1. CoRuCu (space group P3m1): PBE net spin moment 0.48 μB per atom
2. Nb2O4Se (space group C2/m), P = 6 GPa: MACE-MPA-0 (machine-learned potential) volume per atom 20.7 Å³ per atom
3. WMoSe2Te2 (space group P-6m2), ε = +2.25% along [1-100], all other strain components zero: rVV10 strain-induced change in total energy 5.125 meV/atom, uniaxial stress (tension positive) 2.981 GPa
4. ZrCuSi2 (space group P4/nmm), -3% biaxial strain parallel to (001), zero out-of-plane strain: PBE electronic DOS in a window of about ±0.2 eV centered on the Fermi energy 0.361 states/eV per atom
5. CdCu3O4 (space group P3m1): HSE06 net spin moment 0.38 μB per atom
6. BaSnO2S (space group P4/mmm): PBE volume per atom 18.5 Å³ per atom
7. CaCdF4 (space group P4/mmm), biaxial ε∥ = +1.6%, (100) plane: PBE (remark: doubtful) lowest optical-branch frequency at the BZ center (negative for an imaginary mode) 40.69 cm^-1
8. In3AlGa2As6 (space group P31m): PET-OMat-S (machine-learned potential) volume per atom 26.7 Å³ per atom
9. Ge3SiO8 (space group P2/m), +1% biaxial strain in the (100) plane: rigid-ion Morse (force field) strain-induced change in total energy 3.056 meV/atom, mean biaxial stress (tension positive) 5.307 GPa
10. NaScTi2O6 (space group P4/mmm): vdW-DF-C09 (remark: doubtful) effective mass of electrons 0.55 m0
11. CoPtAl2 (space group P4/mmm): r2SCAN net spin moment 0.23 μB per atom
12. GeSi5N8 (space group Pm): PBEsol smallest first-neighbour distance of nitrogen 1.720 angstrom, longest N bond length in the first coordination shell 1.834 angstrom